RPBE//rev-vdW-DF2 gives CH3OH* + Cl* → CH3O* + HCl* on Mo(321) (7.2 Cl/nm² precoverage) (slab area 1.11 × 10⁻¹⁴ cm² per cell) (remark: not checked against measurements) a reaction energy (each species adsorbed separately) of 0.63 eV.